Calculations on the Fm-3m NaCl (110)/Pnma YF3 (010) interface with r2SCAN+rVV10 yield a work of separation (WoS) of 0.381 J m⁻², a d_min (film–substrate) of 2.21 Å and an interface dipole barrier of -0.440 eV.
With r2SCAN+rVV10, we obtain for the F-43m AlSb (111)B/P-3m1 MgAl2C2 (0001) interface a work of separation (WoS) of 1.06 J m⁻², a d_min (film–substrate) of 2.12 Å and an interface dipole barrier of 1.54 eV.